Calculations on K0.5Ag0.5NbO3/SrZrO3 on KTaO3(001) with a dielectric-dependent hybrid with spin–orbit coupling (remark: this method failed a lab check: barrier for electrons) yield a CBO (second layer relative to the first layer) of 2.454 eV.
With HSE06 with spin–orbit coupling, we obtain for Al0.8125Ga0.1875As0.3125P0.6875/Hg0.25Zn0.25Cd0.5S on Ge(110) (remark: this method failed a lab check: barrier for electrons) a CBO (second layer relative to the first layer) of -0.802 eV.
Calculations on In0.6875Ga0.3125P/In0.5Al0.5As on InP(001) with HSE06 with spin–orbit coupling yield a CBO (second layer relative to the first layer) of 0.147 eV, a VBO (first layer relative to the second layer) of -0.048 eV, a calculated energy gap of the first layer of 1.329 eV and a calculated energy gap of the second layer of 1.429 eV.
With HSE06 with spin–orbit coupling, we obtain for the AlGaP (Al content 37.5%)/AlGaP (Al content 12.5%) heterojunction on a (001) In₀.₀₆₂₅Al₀.₉₃₇₅P substrate a CBO (second layer relative to the first layer) of 0.116 eV, a VBO (first layer relative to the second layer) of -0.155 eV, a calculated energy gap of the first layer of 2.146 eV and a calculated energy gap of the second layer of 2.107 eV.